Compound	Space group	Functional	Refractive index at long wavelengths	Electronic permittivity	Refractive index at 589 nm	Birefringence at long wavelengths	Birefringence at 589 nm	Abbe number
SrB12H12	P31c, #159	r²SCAN shifted to the HSE06 gap	1.80	3.24	1.83	0.002	0.002	40